Calculated properties

compound  symmetry  case  theory  remark  result
Ta11Cr  Cmmm  at 4 GPa  r2SCAN  -  volume 17.2 Å³ per atom
tetragonal TeBr4  No. 141  -  r2SCAN+D3(BJ)  doubtful  hole mass (harmonic mean over directions) 2.543 m_e